Calculated properties

r2SCAN molecular dynamics gives the recoil ejection of Al from the surface of O-modified Al(111) (7.3 O nm⁻² added to the bare surface) (Al launched straight out along the surface normal, E_recoil = 7.078 eV, 8×Al-Al + 2×Al-O bonds, 0.70 Å under the highest atom, A = 0.83 nm², T = 0 K, one run) a kinetic energy of Al along the surface normal at t = 7.66 fs of 6.65 eV, a kinetic energy of Al along the surface normal at t = 15.56 fs of 6.26 eV, a kinetic energy of Al along the surface normal at t = 22.34 fs of 5.70 eV, a kinetic energy of Al along the surface normal at t = 31.13 fs of 4.60 eV, a kinetic energy of Al along the surface normal at t = 41.13 fs of 3.41 eV and a kinetic energy of Al along the surface normal at t = 50.77 fs of 2.52 eV.
r2SCAN on r2SCAN+rVV10 geometries gives a Cl atom (bonded to 3 Rh of the surface) of the adsorbed product of the step TaCl5 → TaCl4* + Cl* on clean Rh(111) (areal coverage of 1.01 per square nanometer) (remark: the product may have lower forms) a Bader charge on Cl in the ground state of -0.39 e, a net Bader charge of the core-ionized chlorine atom, core-hole charge included of 0.00 e and a ΔN_Bader of the adsorbate (core-hole state minus ground state, overestimates charge transfer) of 0.68.
G₀W₀@r2SCAN + r2SCAN relaxation energies predicts that an As interstitial defect in lead zirconium oxide in Pbam (remark: a lower state may be missing; an unsure finite-size correction; the host's gap is unsure; not converged with the cell's size; not checked against measurements) has a (5+/3+) defect level above the top of the valence band of 1.66 eV.
one-shot HSE06 on r2SCAN+rVV10 orbitals and geometries predicts that an unsupported (010) nanosheet comprising 6 cationic layers of orthorhombic Pca21-Hf0.5Zr0.5O2 (polar axis c, Hf and Zr in alternate planes, 2×1 cell, bare, doped with 2 La for Hf and 1 O vacancy per 53 Å² cell, dopants in the second cation layer) (remark: not checked against measurements; includes a move of the O vacancy to the surface) has a La dopant formation energy with hexagonal La2O3 as source and monoclinic HfO2 as sink of -0.028 eV per La.
r2SCAN gives a Zn atom (bonded to 4 O; 3.58 Å from the defect) at interstitial H (charge -1; as H on metal; nearest metals Zn at 1.6 Å, Ga at 1.8 Å, Zn at 2.9 Å, Ga at 3.0 Å and Ga at 3.3 Å) in amorphous mixed oxide of indium, gallium and zinc in the atomic proportions 1:1:2 (remark: such values missed their lab check; a learned potential made the glass; usually not the lowest form at this charge; includes a lasting rearrangement of the glass) a zinc-67 quadrupolar coupling C_Q of 22.0 MHz and an asymmetry ηQ of the quadrupole coupling tensor of 0.71.
r2SCAN gives a W interstitial defect in monoclinic hafnium dioxide (total magnetic moment 0 μB for q = +2 and 1 μB for q = +1) (remark: the host also self-traps holes; such values missed their lab check) an emission bandwidth at 0 K for hole capture by a center of charge +1 of 0.39 eV.
rev-vdW-DF2//r2SCAN+rVV10 predicts that the reaction HCl(g) → Cl(surface) + 1/2 H2(g) on initially bare Ir(100), after adsorbing 0.9 Cl per nm² (1.18 nm² cell) (remark: r2SCAN+rVV10 missed its lab check) has a mean differential reaction energy over the range from zero to this coverage of -1.21 eV.
r2SCAN+rVV10 gives the etch step PF3(g) → F (on 2 Mo) + PF2 (near the surface, with no covalent bond to it) (PF3 breaking its P-F bond) on 1L MoS2 with a top-layer S vacancy concentration of 1/16 (in-plane cell area of 1.40 nm²) (remark: its k-points omit Γ, so the gap may be too wide) a highest occupied level of the slab relative to the vacuum level before reaction of -6.07 eV and a pre-reaction lowest unoccupied energy level of the slab with respect to vacuum of -4.85 eV.
r2SCAN-D4/SMD//B3LYP-D4 with no outer waters predicts that the aqueous conversion of [CrO3(C2H4O2)] (tetrahedral, singlet, ligand bound by 1 carboxyl O, protonated at carboxyl O) to [CrO2(C2H3O2)(OH)] (tetrahedral, singlet, ligand bound by 1 carboxyl O) (balanced by liquid water; ligand, in any protonation state: acetate) (remark: not checked against measurements) has a ΔG°(25 °C) of 0.4 kJ mol⁻¹.
rev-vdW-DF2 predicts that the band of the Hf-Cl stretch of Cl bonded to Hf (3 modes per cell) at the reacting site before the step O-H* + O-HfCl3* → (O)2HfCl2* + HCl (earlier: HfCl4 binds at O-H and loses Cl as HCl) on Si(100)-(2×1), with one OH and one H on each dimer, and every OH on the same side of the row (1.2 nm² cell) has an intensity-weighted ⟨ν̃_harm⟩ of 355 cm-1.
HSE06 gives an O vacancy in amorphous In-Ga oxide (In:Ga = 1:2) (180-atom sample no. 4, Fermi level at the conduction band minimum, against ½O2) (remark: a learned potential made the glass; not checked against measurements) an E_f at the most stable site (q = +2) of 2.18 eV.
r2SCAN molecular dynamics gives the recoil ejection of Br from the surface of initially bare amorphous InGaZnO4, then modified (added HBr: 6.0 per nm²) (kick along the outward normal to the Br atom, which has 1 Br-Zn bond to the surface and is outermost, 1.16 nm² cell at 0 K) (remark: not checked against measurements; a learned potential made the glass) a recoil energy threshold of 4.88 eV and a recoil threshold energy normalised by the frozen-atom removal energy of 1.22.